Calculated properties

DFT-PBEsol predicts that MoTaN2 (No. 187) has a bulk modulus B of 365 GPa.